DFT results

sapphire (Al2O3), F_{i}, charge state +1 / HSE / on-site force constant of F (softest direction): 5.3 eV/Å² / on-site force constant of F (intermediate direction): 11.3 eV/Å² / on-site force constant of F (stiffest direction): 20.2 eV/Å²